Computed values

According to LAK on r2SCAN geometries, a Zn atom (bonded to 4 O at 1.91 to 2.07 Å) in amorphous oxide of In and Zn in the atomic ratio 1:2 (quenched, defect-free, sample ID 4) (remark: such values missed their lab check; a learned potential made the glass) has a ⁶⁷Zn NMR quadrupolar coupling parameter C_Q of -19.9 MHz.
According to LAK on r2SCAN geometries, a Zn atom (bonded to 4 O; 2.99 Å from the defect) at an O vacancy (charge 0; the missing O was bonded to 2 Ga and 1 Zn; nearest metals Zn at 1.5 Å, Ga at 1.6 Å, Ga at 2.5 Å, Zn at 3.0 Å and Ga at 3.3 Å) in amorphous oxide of Ga and Zn in the atomic ratio 1:1 (remark: such values missed their lab check; a learned potential made the glass) has a ⁶⁷Zn NMR quadrupolar coupling parameter C_Q of 39.6 MHz.
According to r2SCAN, a Zn atom (bonded to 4 O; 3.35 Å from the defect) at an O vacancy (charge 0; the missing O was bonded to 1 Ga and 3 Zn; nearest metals Zn at 1.5 Å, Ga at 1.7 Å, Zn at 2.2 Å, Zn at 2.2 Å and Zn at 3.3 Å) in amorphous oxide of Ga and Zn in the atomic ratio 1:2 (remark: such values missed their lab check; a learned potential made the glass) has a ⁶⁷Zn NMR quadrupolar coupling parameter C_Q of -19.5 MHz and an asymmetry η_Q of the quadrupole coupling tensor of 0.77.
At the r2SCAN with semicore states level, a Zn atom (bonded to 4 O at 1.96 to 2.15 Å) in amorphous In-Zn oxide (In:Zn = 1:3) (defect-free, quenched sample 5) (remark: such values missed their lab check; a learned potential made the glass) shows a ⁶⁷Zn NMR quadrupolar coupling parameter C_Q of 22.6 MHz.